Simulation summary

1. single-silanol-terminated (101) surface of α-cristobalite SiO2 with a hydroxyl density of 4.9 nm⁻², etch step (*O)3SiF + H2O(g) → (*O)2SiF(OH) + *OH (H2O breaking the Si-O back bond; biaxially strained by +4%), 1.76 nm² cell: transition-state theory on rev-vdW-DF2//r²SCAN+rVV10 (remark: r2SCAN+rVV10 missed its lab check on barriers; a higher saddle may lie on the way; the reference surface relaxed to a lower form) log₁₀[r(1 Torr, 25 °C)/s⁻¹] for reaction from the gas phase (r per free site) -11.5, log₁₀[r(1 Torr, 250 °C)/s⁻¹] for reaction from the gas phase (r per free site) -5.7, log₁₀[r(1 Torr, 600 °C)/s⁻¹] for reaction from the gas phase (r per free site) -2.5, log10 of the rate constant in s⁻¹ for passage from the adsorbed state through the TS at 25 °C -10.3, log10 of the rate constant in s⁻¹ for passage from the adsorbed state through the TS at 250 °C -0.6, log10 of the rate constant in s⁻¹ for passage from the adsorbed state through the TS at 600 °C 4.6